ωB97X-D3(BJ) run on pre-reaction complex for the gas-phase abstraction reaction RuH₂(PF₃)₄ + NH₂ → RuH(PF₃)₄ + NH₃, S = 1/2 finished: relative entropy at 298 K and 1 bar (vs. separated reactants) = -115.6 J/(mol K), q_Hirshfeld (first reactant fragment) = -0.02 e, Nα − Nβ on the first reactant fragment = 0.04